DFT-r2SCAN predicts that the (100) HfAsP surface (P4/nmm, #129) (d_slab = 7.2 Å) has a surface energy σ of 1.48 J/m^2.